Computed values

| Formula | System | Theory | Remark | Result |
|---|---|---|---|---|
| monoclinic HfO<sub>2</sub>(001) ALD starting surface with 7.6 bridging hydroxyls (OH) per nm² | reaction O-H* + (O)2HfCl2* → (O)3HfCl* + HCl (later ligand exchange; following O-H* + HfCl4 → O-HfCl3* + HCl and then O-H* + O-HfCl3* → (O)2HfCl2* + HCl; the grafted Hf is bonded to three O of the surface; one surface proton has also moved), 1.06 nm² cell | RPBE//r2SCAN+rVV10 | not checked against measurements; may be largely strain | reaction energy with products at infinite separation 0.76 eV; E<sub>rxn</sub>, adsorbed final state, no desorption 0.73 eV; ΔE<sub>des</sub> of the gaseous product 0.03 eV |
| otherwise hydrogen-terminated Si(111) surface | reaction SnH4(g) → SnH3* + H* (dissociative adsorption) at two neighbouring top atoms (bare Si and bare Si), 1.15 nm² cell | RPBE//r2SCAN+rVV10 | not checked against measurements | energy of reaction, from isolated reactants to product -2.31 eV |
| reaction TiCpCl3* + H* → TiCl3* + CpH* on Si-terminated C49-TiSi2(021) (axes a < c < b) | - | RPBE//rev-vdW-DF2 | this method puts whole depositions too far uphill; the surface itself rearranges | reaction energy E<sub>rxn</sub>, non-interacting separate adsorbates -0.02 eV |
| NH<sub>2</sub>_ads → NH_ads + H_ads on silicon-terminated tetragonal MoSi<sub>2</sub>(112) | - | rev-vdW-DF2 | not checked against measurements | reaction energy E<sub>rxn</sub>, non-interacting separate adsorbates -0.12 eV |